In<sub>4</sub>SbSe<sub>3</sub> [I4/mmm]; r²SCAN+rVV10; crystal density: 6.69 g/cm^3; decomposition energy (negative if stable): 63 meV per atom; cohesive energy per atom: 3.16 eV atom⁻¹; density of states at the Fermi level: 0.34 per eV per atom
Li<sub>14</sub>Pt<sub>5</sub>B<sub>10</sub>C<sub>10</sub> [R-3m]; r²SCAN+D4; crystal density: 6.21 g/cm^3; decomposition energy (negative if stable): 12 meV per atom; density of states at the Fermi level: 0.08 per eV per atom
WCo<sub>2</sub>Rh [Cmcm]; r²SCAN; crystal density: 13.46 g/cm^3; decomposition energy (negative if stable): 64 meV per atom; cohesive energy per atom: 5.73 eV atom⁻¹; density of states at the Fermi level: 0.51 per eV per atom
CaSnF6 [R-3]; r²SCAN+rVV10; crystal density: 3.78 g/cm^3; decomposition energy (negative if stable): -71 meV per atom; cohesive energy per atom: 4.69 eV atom⁻¹
WAlGe [P3<sub>2</sub>12]; r²SCAN; crystal density: 10.53 g/cm^3; decomposition energy (negative if stable): 20 meV per atom; cohesive energy per atom: 5.22 eV atom⁻¹; density of states at the Fermi level: 0.58 per eV per atom
ordered Ga<sub>0.5</sub>Al<sub>0.5</sub>P [R3m]; r²SCAN; crystal density: 3.23 g/cm^3; decomposition energy (negative if stable): 3 meV per atom; cohesive energy per atom: 3.94 eV atom⁻¹
Zr6N [P-31m]; r²SCAN; crystal density: 6.43 g/cm^3; decomposition energy (negative if stable): 18 meV per atom; cohesive energy per atom: 6.14 eV atom⁻¹; density of states at the Fermi level: 0.84 per eV per atom
NaLa10Ru6Rh4Si8O [Amm2]; r²SCAN; crystal density: 6.65 g/cm^3; decomposition energy (negative if stable): 45 meV per atom; cohesive energy per atom: 5.65 eV atom⁻¹; density of states at the Fermi level: 0.49 per eV per atom
Ti<sub>22</sub>N<sub>29</sub> [C2/m]; r²SCAN; crystal density: 4.61 g/cm^3; decomposition energy (negative if stable): 73 meV per atom; cohesive energy per atom: 6.39 eV atom⁻¹; density of states at the Fermi level: 0.06 per eV per atom
Nb2MoCN2 [Amm2]; GGA-PBEsol; crystal density: 8.48 g/cm^3; decomposition energy (negative if stable): 29 meV per atom; density of states at the Fermi level: 0.16 per eV per atom
YHf<sub>7</sub>S<sub>12</sub> [C2/m]; r²SCAN; crystal density: 6.93 g/cm^3; decomposition energy (negative if stable): 6 meV per atom; cohesive energy per atom: 6.05 eV atom⁻¹; density of states at the Fermi level: 0.41 per eV per atom
Ba<sub>2</sub>TaNbO<sub>5</sub>N [P4/nmm]; r²SCAN; crystal density: 7.73 g/cm^3; decomposition energy (negative if stable): 23 meV per atom; cohesive energy per atom: 6.63 eV atom⁻¹; density of states at the Fermi level: 0.20 per eV per atom
ordered W<sub>0.5</sub>Mo<sub>0.5</sub>Se<sub>2</sub> [P-6m2]; r²SCAN+rVV10; crystal density: 7.98 g/cm^3; decomposition energy (negative if stable): 1 meV per atom; cohesive energy per atom: 4.89 eV atom⁻¹
Mn(AsF<sub>6</sub>)<sub>2</sub> [R-3]; r²SCAN+U+rVV10; crystal density: 3.89 g/cm^3; decomposition energy (negative if stable): -54 meV per atom
Pb<sub>4</sub>O<sub>2</sub>(SO<sub>4</sub>)(OH)<sub>2</sub> [P-1]; r²SCAN+rVV10; crystal density: 7.23 g/cm^3; decomposition energy (negative if stable): -10 meV per atom; cohesive energy per atom: 4.26 eV atom⁻¹ [measured: density 6.9 g/cm³ (powder, given as specific gravity)]
cristobalite SiO<sub>2</sub> [P4<sub>1</sub>2<sub>1</sub>2]; r²SCAN; crystal density: 2.31 g/cm^3; cohesive energy per atom: 6.46 eV atom⁻¹ [measured: density 2.3 g/cm³ (cristobalite, tetragonal), cohesive energy 6.377 eV per atom (α-cristobalite, 0 K)]
K<sub>4</sub>Mg<sub>2</sub>OSe<sub>3</sub> [Cm]; r²SCAN; crystal density: 2.78 g/cm^3; decomposition energy (negative if stable): 179 meV per atom; cohesive energy per atom: 3.28 eV atom⁻¹
Si<sub>16</sub>O<sub>31</sub> [P312]; r²SCAN+rVV10; crystal density: 2.17 g/cm^3; decomposition energy (negative if stable): 59 meV per atom; cohesive energy per atom: 6.48 eV atom⁻¹
ordered MoTe<sub>1.5</sub>Se<sub>0.5</sub> [Cmce]; r²SCAN+rVV10; crystal density: 7.38 g/cm^3; decomposition energy (negative if stable): 10 meV per atom; cohesive energy per atom: 4.11 eV atom⁻¹
Ti<sub>2</sub>WO<sub>7</sub> [C2/m]; r²SCAN; crystal density: 5.13 g/cm^3; cohesive energy per atom: 6.57 eV atom⁻¹
NbSbO<sub>4</sub> [C2/c]; r²SCAN; crystal density: 5.84 g/cm^3; decomposition energy (negative if stable): 106 meV per atom; cohesive energy per atom: 5.56 eV atom⁻¹ [measured: NbSbO4 (stibiocolumbite, Pna21): density 5.728 g/cm³ (calculated from X-ray cell)]
ScZrPd [P4/nmm]; r²SCAN; crystal density: 6.71 g/cm^3; decomposition energy (negative if stable): 69 meV per atom; cohesive energy per atom: 5.14 eV atom⁻¹; density of states at the Fermi level: 0.63 per eV per atom
PtZr<sub>4</sub>C<sub>2</sub>Cl<sub>3</sub> [C2/m]; r²SCAN; crystal density: 6.31 g/cm^3; cohesive energy per atom: 6.15 eV atom⁻¹; density of states at the Fermi level: 0.253 per eV per atom
Ni<sub>16</sub>CuGa<sub>7</sub>Al<sub>8</sub> [Cmm2]; r²SCAN; crystal density: 7.53 g/cm^3; decomposition energy (negative if stable): 15 meV per atom; cohesive energy per atom: 4.47 eV atom⁻¹; density of states at the Fermi level: 0.42 per eV per atom